[an optimally tuned hybrid (PBE-based, with a spin-orbit correction)] BeGeP2 (I-42d): calculated lowest direct band gap minus fundamental band gap from the optimally tuned hybrid = 0.33 eV
[strained cells' stresses (r²SCAN+rVV10)] Tl2P2S6 (Immm): longitudinal modulus M passed to AMSET = 38 GPa
[r2SCAN] Ag3Pd2Sr (P6/mmm): ΔEf = -0.3 eV/atom
[HSE06, with r²SCAN's spin-orbit correction] ordered Sr0.5Ca0.5PbO3 (Pmc21), wavelength: 248, thickness: 2000, diameter: 50, bias: 3, gap: HSE06, bands: semilocal: calculated band gap energy Eg of the photodiode material = 1.53 eV
[r²SCAN+rVV10] orthorhombic SrSnO3 (Pnma): ΔEf = -2.6 eV/atom
[r2SCAN] TaTi2C (C2/m), (11-3) face: γ_surf = 2.2 J m⁻²
[r²SCAN+rVV10] rhombohedral FeF3 (R-3c): crystal density = 3.88 g/cm3, energy relative to the most stable decomposition products = -259 meV/atom, atomisation energy per atom = 4.54 eV/atom; vs observed: density = 3.52 g/cm³ (293 K), cohesive energy = 4.25 eV per atom (heats of formation)
[strained cells' levels (r²SCAN, without spin-orbit coupling)] SnLi2S3 (C2/c): electron deformation potential = 1.2 eV